Simulation summary

ωB97M-V//r2SCAN+rVV10 predicts that the reaction O-H* + O-Hf(OH)3* → (O)2Hf(OH)2* + H2O (condensation; following O-H* + HfCl4 → O-HfCl3* + HCl and then O-HfCl3* + H2O → O-HfCl2(OH)* + HCl and then O-HfCl2(OH)* + H2O → O-HfCl(OH)2* + HCl and then O-HfCl(OH)2* + H2O → O-Hf(OH)3* + HCl; the grafted Hf is bonded to one O and one OH of the surface) on amorphous SiO2 with 4.1 OH per nm² (1.45 nm² cell) (remark: not checked against measurements; may be largely strain; one patch of a glass that a learned potential made) has an E_act of 0.52 eV, a reverse activation energy from the adsorbed products of 0.58 eV and a maximum uphill energy along the full pathway through desorption, from any state to any later one of 0.52 eV.
HSE06-D3(BJ)//r2SCAN+rVV10 predicts that the etch step (*Si)2(*SiF)SiF + HCl(g) → (*Si)2SiClF + *SiHF (HCl breaking the Si-Si dimer bond) on silicon (100) surface in the 2×1 reconstruction with one fluorine atom at each end of every dimer (1.18 nm² cell) (remark: r2SCAN+rVV10 missed its lab check on barriers) has an activation energy from the adsorbed state of 1.50 eV, a ΔETS vs. isolated reactants of 1.31 eV, an energy barrier for the reverse reaction of 2.40 eV and an overall barrier height (largest energy of any state relative to any preceding state) of 1.50 eV.